Computed values

compound & symmetry & case & theory & remark & result \\
\hline
In-Ga-Zn oxide (amorphous, 1:3:6 metal atomic ratio) & - & O atom (bonded to 1 Ga and 3 Zn; 3.56 Å from the defect) at interstitial H (charge +1; as a hydroxyl; nearest metals Ga at 2.4 Å, Zn at 2.4 Å, Ga at 2.6 Å, In at 2.9 Å and Ga at 3.1 Å) & LAK on r2SCAN geometries & such values missed their lab check; a learned potential made the glass & ¹⁷O quadrupolar coupling constant C_Q -2.09 MHz \\
HF₂⁻-induced splitting of Si(GeH₃)F₂-GeH₃ (SiGe model cluster) at its Si–Ge bond under aqueous conditions & - & 3 added explicit waters, c(etchant) = 1 mol/L, along the associative path & r2SCAN-D4/SMD//B3LYP-D4 & this method missed its lab check & Gibbs free energy of the reactant complex relative to the separated reactants at 25 °C 22.7 kJ/mol; relative free energy ΔG of the adduct IM1 at 25 °C (separated reactants taken as zero) -0.6 kJ/mol; G(TS2) − G(separated reactants) for the Si–F bond-forming and H-transfer step at 25 °C 28.0 kJ/mol; Gibbs free energy of the second intermediate (adduct) relative to the separated reactants at 25 °C 2.5 kJ/mol; free energy at 25 °C of the third activated complex (cleavage of the Si-Ge bond) with the separated reactants taken as zero 30.3 kJ/mol; G_rel of intermediate 3 (bond cleaved, new substituent on the central atom, 25 °C, zero at isolated reactants) -7.9 kJ/mol \\
ligand redistribution MoF₆(g) + Al(CH₃)₃(g) → Mo(CH₃)F₅(g) + Al(CH₃)₂F(g) & - & - & transition-state theory with Eckart tunneling on PBE0-D3(BJ)//ωB97X-D3(BJ) & not checked against measurements & log10 of the high-pressure-limit rate constant (cm³ molecule⁻¹ s⁻¹) at 100 °C -15.2; log10 of the high-pressure-limit rate constant (cm³ molecule⁻¹ s⁻¹) at 200 °C -15.0; log10 of the high-pressure-limit rate constant (cm³ molecule⁻¹ s⁻¹) at 300 °C -14.8; log10 of the high-pressure-limit rate constant (cm³ molecule⁻¹ s⁻¹) at 400 °C -14.7 \\
a-InGaZnO₄ (6.9 OH/nm²) & - & surface O atom (bonded to 2 H and 2 Zn; donating an H bond to F, donating an H bond to O; 0.1 Å below the adsorbate-free surface's top heavy atom) beside intact adsorbed WF6, surface coverage 0.86 nm⁻² & PBEsol ΔSCF on r2SCAN+rVV10 geometries & its lab check passed, but had no case like this; one small patch, and a learned potential made the glass; the surface is metastable, as it has a lower form; a bond of the surface opens & binding energy Eb of the oxygen 1s level with respect to the vacuum level of the surface without adsorbates (calibrated to one measured line) 538.38 eV; XPS chemical shift of O 1s from the substrate component 3.74 eV \\
normal Si–Si bond in the vicinity of the Si₀.₇₅Ge₀.₂₅(001)/SiO₂ interface (Si₀.₇₅Ge₀.₂₅ at the in-plane lattice constant of Si) & - & 1.6 Å into the Si0.75Ge0.25 from interface 1, total charge 0, reaction: Si-Si + NH3 → Si-NH2 + H-Si & DFT-r2SCAN & one path at one site in one model; not checked against measurements & ETS − E(site⁰) − E(NH₃, gas) 2.73 eV; energy of the final state with respect to the neutral site plus free NH₃ 1.03 eV \\
initially clean Mo(110) after adsorption of 10.7 F atoms per nm² & - & 0.84 nm² surface cell & r2SCAN+rVV10 & - & mean QTAIM (Bader) atomic charge of added F bonded to 2 Mo -0.69 e; r(F-Mo), average bond length for added F atoms bonded to 2 Mo 2.083 Å \\
gas-phase reaction SnPhCl3 → SnCl3 + Ph & - & - & PBE0-D3(BJ) & not checked against measurements & DH_298 (bond dissociation enthalpy) 306.0 kJ/mol; entropy of reaction, ΔS_rxn (T = 298 K, P = 1 bar) 177 J/(mol K) \\
near-interface oxygen vacancy in a-HfO₂/a-Al₂O₃ & - & d = 5.1 Å from interface 2 into a-Al₂O₃, local coordination 3 × Al & TASK & one site in one model; a metastable level in HSE06; not converged with the cell's size; the same calculation in HSE06 missed its lab check & Et − Ev (+1/0), a-HfO₂ 2.55 eV \\
gas-phase ion-pair formation e⁻ + GeMe3(NCO) → GeMe2(NCO)⁺ + CH3⁻ + e⁻ & - & - & ωB97M-V//ωB97X-D3(BJ) & not checked against measurements & thermochemical reaction threshold ΔE(0 K) 10.16 eV \\
wurtzite-structured Al₀.₇₅Sc₀.₂₅N(0001) thin film with hafnium (0001) top and bottom electrodes shorted together & - & single-domain film of 8 cation layers, zigzag-chain ordering of the minority cation, hcp Hf coherently strained to the film & RPBE on r2SCAN+rVV10 geometries & the same calculation in r2SCAN+rVV10 missed its lab check; an interface reacted; includes any change in the interface's bonding & change in the interfacial barrier EC − EF on ferroelectric switching (P away from minus toward the electrode) -0.73 eV \\
Si & Fd-3m & cleavage through a sheet of Ti on Si sites in the (111) plane, 1.95 Ti per nm² or 1 per 4 primitive cells of the plane, neutral cell, cut between atomic planes 2.36 Å apart & DFT-r2SCAN & - & unrelaxed separation energy at an opening displacement of 0.25 Å 0.231 J m-2; unrelaxed separation energy at an opening displacement of 0.45 Å 0.595 J m-2; unrelaxed separation energy at an opening displacement of 0.6 Å 0.899 J m-2; unrelaxed separation energy at an opening displacement of 0.65 Å 1.002 J m-2; unrelaxed separation energy at an opening displacement of 0.9 Å 1.498 J m-2; unrelaxed separation energy at an opening displacement of 1.4 Å 2.306 J m-2 \\
Si0.5Ge0.5(100)-(2×1), with one H on each dimer atom & - & etch step (*Ge)2(*SiH)GeH + Cl(g) → (*Ge)2(*SiH)Ge• + HCl(g) (Cl• taking H), 1.22 nm² cell & RPBE//r2SCAN+rVV10 & not checked against measurements; one random arrangement of the alloy & E_des of the gaseous product -0.08 eV \\
monolayer SnS in the SnS-type structure & - & at +2% strain along the armchair axis with the other axis held, in a form with the cell's two metals shifted opposite ways, on the polar form's lattice & r2SCAN+rVV10 & not checked against measurements & total energy minus that of the polar form 89.21 meV per 4-atom cell \\
gas-phase dissociation YCl3(SMe2)⁺ → YCl3 + Me2S⁺ & - & - & ωB97M-V//ωB97X-D3(BJ) & not checked against measurements & E_diss at 0 K 0.49 eV \\
gas-phase reaction SnCl4 + NH3 → SnCl3(NH2) + HCl & - & - & transition-state theory on PBE0-D3(BJ) & not checked against measurements; the saddle lies below the separated products; the barrier from the reactants' complex may be much higher & base-10 logarithm of the per-molecule reaction rate in s⁻¹ at 200 °C and p(co-reactant) = 100 Pa -2.6; base-10 logarithm of the per-molecule reaction rate in s⁻¹ at 300 °C and p(co-reactant) = 100 Pa -1.6; base-10 logarithm of the per-molecule reaction rate in s⁻¹ at 400 °C and p(co-reactant) = 100 Pa -0.9 \\
Mn-substituted polar orthorhombic ZrO₂ with Mn on 3.12% of cation sites and 1.56% of the O sites vacant to compensate it & - & stress-free, one Zr₃₁MnO₆₃ SQS, monodomain, 1 = long axis, 3 = polarization direction with fluorite as the nonpolar reference & DFT-PBEsol & not checked against measurements & piezoelectric stress coefficient e33 -1.41 C m⁻²; piezoelectric stress coefficient e31 -1.44 C m⁻²; piezoelectric stress coefficient e32 -1.75 C m⁻²; piezoelectric stress coefficient e15 -0.23 C m⁻²; piezoelectric stress coefficient e24 0.74 C m⁻² \\
di-sec-butylamine adsorbed on hydroxylated α-Al2O3(0001), with 15.3 bridging OH per nm² & - & molecular adsorption, coverage 0.73 nm⁻² & ωB97M-V//r2SCAN+rVV10 & not checked against measurements & energy of adsorption, negative when adsorption is favorable -1.01 eV \\
In-Ga-Zn oxide (amorphous, 4:1:1 metal atomic ratio) & - & Zn atom (bonded to 4 O; 2.87 Å from the defect) at an O vacancy holding two H (charge 0; as two H on metals; the missing O was bonded to 3 In and 1 Zn; nearest metals In at 2.1 Å, In at 2.1 Å, In at 2.1 Å, In at 3.3 Å and In at 3.8 Å) & HSE06 on r2SCAN geometries & such values missed their lab check; a learned potential made the glass; includes a lasting rearrangement of the glass & ⁶⁷Zn NMR quadrupolar coupling parameter C_Q -25.0 MHz \\
dissociative ionization of gaseous CH₃CHFCH₃ by electron impact to give rearranged CH₃CHFCH₂⁺, neutral H and 2 outgoing electrons & - & parent molecule: 2-fluoropropane & ωB97M-V//ωB97X-D3(BJ) & - & thermochemical reaction threshold ΔE(0 K) 11.09 eV \\
perovskite BaTiO₃ with 1 Ti replaced by Si in a supercell of 8 formula units & - & stress-free, space group Cm, pseudocubic axes a ≤ b ≤ c, single domain at 0 K and fixed strain & DFT-PBEsol & the same calculation in r2SCAN+rVV10 missed its lab check; functionals give different space groups; the cell is polar, so this may be a frozen ferroelectric's response & minimum eigenvalue of the total (electronic + ionic) dielectric tensor 25.2; second-largest eigenvalue of the total (electronic + ionic) dielectric tensor 125; maximum principal static relative permittivity 159 \\
gas-phase dissociative electron attachment e⁻ + Ni(CO)(CNMe) → Ni(CNMe)⁻ + CO & - & CNMe: methyl isocyanide & PBE0-D3(BJ)//ωB97X-D3(BJ) & not checked against measurements; the double hybrid and the other functionals disagree & thermochemical reaction threshold ΔE(0 K) 1.91 eV \\
clean (112̄0) face of GaN & - & reaction Mg(C5H5)2(g) → MgC5H5* + C5H5* (dissociative adsorption; MgC5H5 goes to the Ga atom and C5H5 to the N atom) at two bonded surface atoms (bare Ga and bare N), 1.14 nm² surface cell & HSE06-D3(BJ)//r2SCAN+rVV10 & r2SCAN+rVV10 missed its lab check on barriers; a higher saddle may lie on the way; a lower path may exist; crowded by its periodic images; one fragment hasn't reached its own site; the saddle covers only a later part of the step; the saddle covers only part of the step & activation barrier from the start of the path 1.27 eV; ΔE‡ measured from the infinitely separated reactants -0.67 eV; barrier for the reverse reaction 1.00 eV; energetic span δE, max(Ej − Ei) with state j after state i 1.27 eV \\
the gas-phase dissociative electron attachment e⁻ + Hf(NMe2)3(OMe) → Hf(NMe2)3 + OCH3⁻ & - & - & PBE0-D3(BJ)//ωB97X-D3(BJ) & not checked against measurements & thermochemical reaction threshold ΔE(0 K) 3.67 eV \\
gas-phase reaction BH3(SMe2) → BH3 + Me2S & - & - & a collision-limit estimate on PBE0-D3(BJ) & not checked against measurements & log10 of an upper bound on the high-pressure rate constant in s⁻¹ at 200 °C 3.6; log10 of an upper bound on the high-pressure rate constant in s⁻¹ at 300 °C 6.0; log10 of an upper bound on the high-pressure rate constant in s⁻¹ at 400 °C 7.6 \\
antipolar o-Hf₀.₅Zr₀.₅O₂ (Pbca) & - & epitaxially strained to the (111) plane of the polar phase at -3% biaxial strain, in its own lowest-energy orientation, single Hf₁₆Zr₁₆O₆₄ SQS & r2SCAN+rVV10 & not checked against measurements & min(apc, bpc, cpc) 4.966 Å; intermediate-length cell edge in the pseudocubic setting 5.012 Å; longest pseudocubic axis 5.180 Å \\
the reaction O2* → 2 O* on Ru(0001) precovered with 1.9 acac per nm² & - & 1.59 nm² cell, acac: acetylacetonate & rev-vdW-DF2 & not checked against measurements; an adsorbed state may be short-lived & reaction energy with each species adsorbed separately -3.15 eV \\
O vacancy with 2 N in place of 2 O beside it near the interface of amorphous HfO₂ on amorphous InGa₃Zn₂O₈ & - & 0.7 Å from interface 1 on the amorphous InGa₃Zn₂O₈ side & DFT-r2SCAN & one site in one model; one charge is only metastable; the defect moves or rebonds away from this site; includes a wider rearrangement of the stack; the same calculation in HSE06 missed its lab check & Et − Ev (0/-1), a-InGa₃Zn₂O₈ 5.00 eV; Et − Ev (0/-2), a-InGa₃Zn₂O₈ 3.46 eV \\
gaseous ZrEtCl2⁻ & - & rearranged, anion of: dichloro(ethyl)zirconium & ωB97M-V//ωB97X-D3(BJ) & a ground state's spin is unsure & ground-state spin multiplicity (2S + 1) 1 \\
aqueous cleavage of the Si-O bond of SiF-O at a corner of the cage Si4O6, whose other corners bear H (a cluster model of SiO2) by HF with H3O⁺ & - & 3 extra explicit H2O, [preassociated etchant] = 1 M, associative mechanism & LC-ωPBE-D3(BJ)/SMD//B3LYP-D4 & this method missed its lab check & Gibbs free energy of the reactant complex relative to the separated reactants at 25 °C 37.4 kJ/mol; free energy of TS1 (Si–F formation with H transfer) relative to the isolated reactants at 25 °C 50.0 kJ/mol; ΔG(separated reactants → intermediate adduct) at 25 °C 29.0 kJ/mol; ΔG of the product complex vs. separated reactants (25 °C) -49.2 kJ/mol \\
OH-terminated SiO₂(101) (α-cristobalite, single silanols, 4.9 OH nm⁻²) & - & etch step (*O)SiF3 + COF2(g) → *OCOF + SiF4(g) (COF2 breaking the last Si-O back bond; once the site has reacted with 2 HF), 1.63 nm² surface cell & transition-state theory on RPBE//r2SCAN+rVV10 & r2SCAN+rVV10 missed its lab check on barriers & log10 reaction rate (s⁻¹ per free site, from gas, 1 Torr, 25 °C) -64.8; log10 reaction rate (s⁻¹ per free site, from gas, 1 Torr, 250 °C) -37.6; log10 reaction rate (s⁻¹ per free site, from gas, 1 Torr, 600 °C) -22.9 \\
O vacancy in the interface region of SiO₂ on Si(001), model 2 & - & 1.4 Å into the Si from interface 1, total charge 0, reaction: Si-Si + NH3 → Si-NH2 + H-Si & RPBE & one path at one site in one model; the bonds that change differ from those named; may include a change elsewhere in the stack; not checked against measurements & energy barrier from the initial state to the transition state 1.13 eV; reverse energy barrier 0.74 eV; ΔE = E_final − E_initial 0.40 eV \\
Si₂CN₄ (silicon carbodiimide nitride) & Aea2 & Ge_C defect & DFT-HSE06 & this charge state isn't settled & nearest-neighbour Ge–N distance, charge state +1 1.69 Å; distance of the Ge atom from the lattice site, charge +1 1.01 Å; nearest-neighbour Ge–N distance, charge state 0 1.65 Å; distance of the Ge atom from the lattice site, charge 0 0.19 Å; nearest-neighbour Ge–N distance, charge state -1 1.72 Å; distance of the Ge atom from the lattice site, charge -1 0.64 Å \\